r2SCAN+rVV10 predicts that (benzene)(1,3-cyclohexadiene)ruthenium adsorbed on bare Cu2O(111) (coverage 0.81 × 10¹⁴ cm⁻², molecular state) (remark: partly dissociated, with a bond stretched by over 18%; the surface is metastable, as it has a lower form) has a largest change in C-H bond length on adsorption of 0.015 Å.